Simulation summary

Task: estimate the r2SCAN+rVV10 result for TlYMgS₃ (space group Cmcm).
Answer: density 4.58 g/cm³, energy above competing phases 115 meV/atom and cohesive energy 4.57 eV/atom